At the AM05 level, a (100)-oriented SnNi3Pt4 surface in I4/mmm (3.9 Å thick film) shows a WF of 4.92 eV.